Computed values

r2SCAN predicts that Sr2Pd3Si5 [No. 72] has a partial DOS of Sr 4d states at E_F per eV and Sr atom of 0.31, a partial DOS of Pd 4d states at E_F per eV and Pd atom of 0.17 and a partial DOS of Si 3p states at E_F per eV and Si atom of 0.33. r2SCAN predicts that CeAgAs2 [No. 129] has a partial DOS of Ce 5d states at E_F per eV and Ce atom of 0.12, a partial DOS of Ce 4f states at E_F per eV and Ce atom of 2.92, a partial DOS of Ag 4d states at E_F per eV and Ag atom of 0.020, a partial DOS of As 4s states at E_F per eV and As atom of 0.015 and a partial DOS of As 4p states at E_F per eV and As atom of 0.17. r2SCAN predicts that Hf3Fe8Ga [No. 160] has a partial DOS of Hf 5d states at E_F per eV and Hf atom of 0.40, a partial DOS of Fe 3d states at E_F per eV and Fe atom of 0.45, a partial DOS of Ga 4s states at E_F per eV and Ga atom of 0.035 and a partial DOS of Ga 4p states at E_F per eV and Ga atom of 0.28. r2SCAN gives Y2FeRuSi2 [No. 115] a partial DOS of Y 4d states at E_F per eV and Y atom of 0.58, a partial DOS of Fe 3d states at E_F per eV and Fe atom of 0.53, a partial DOS of Ru 4d states at E_F per eV and Ru atom of 0.46 and a partial DOS of Si 3p states at E_F per eV and Si atom of 0.17. r2SCAN gives Fe13Co2 [No. 12] a partial DOS of Fe 3d states at E_F per eV and Fe atom of 0.65 and a partial DOS of Co 3d states at E_F per eV and Co atom of 0.29. r2SCAN gives MgZn2Sb2 [No. 164] a partial DOS of Zn 3d states at E_F per eV and Zn atom of 0.005, a partial DOS of Sb 5s states at E_F per eV and Sb atom of 0.010 and a partial DOS of Sb 5p states at E_F per eV and Sb atom of 0.17. r2SCAN gives W4Mn [No. 87] a partial DOS of W 5d states at E_F per eV and W atom of 0.68 and a partial DOS of Mn 3d states at E_F per eV and Mn atom of 1.02. r2SCAN predicts that TiW5Cr6 [No. 71] has a partial DOS of Ti 3d states at E_F per eV and Ti atom of 0.34, a partial DOS of W 5d states at E_F per eV and W atom of 0.16 and a partial DOS of Cr 3d states at E_F per eV and Cr atom of 0.46.